Calculated properties

freestanding (011)-oriented HfO₂ thin film 8 cation layers thick, cut from the ferroelectric orthorhombic Pca2_1 phase, 1 N on O sites at the positive face and as many added H⁺ at the negative face per 37 Å² cell, polar c axis by r2SCAN+rVV10 (remark: not checked against measurements; sensitive to the arrangement of H; the k-mesh can miss a band edge) => ionisation energy (polarization's positive face) 5.90 eV, ionisation energy (polarization's negative face) 5.61 eV, electron affinity (polarization's positive face) 1.87 eV, electron affinity (polarization's negative face) 1.57 eV, calculated band gap (counting any surface states) 4.03 eV
a free-standing (010) film of 8 cation layers cut from polar orthorhombic (Pca21) ZrO2, polar axis c, bare by one-shot HSE06 on r2SCAN+rVV10 orbitals and geometries (remark: this method missed its lab check; the k-mesh can miss a band edge) => ionisation energy (from the bulk band edge, mean of both faces) 8.35 eV
Pbcn Hf₀.₅Zr₀.₅O₂ (010) slab in vacuum (6 cation layers), indices based on a 4.9 × 5.7 × 5.2 Å unit cell, layered Hf/Zr ordering, 1 adsorbed H₂O per face, 26 Å² surface cell by one-shot HSE06 on r2SCAN+rVV10 orbitals and geometries (remark: this method missed its lab check; it may have no barrier to the lower form; sensitive to the arrangement of H; only metastable; the k-mesh can miss a band edge) => ionisation energy (from the bulk band edge, face with the higher vacuum level) 8.63 eV, ionisation energy (from the bulk band edge, face with the lower vacuum level) 8.23 eV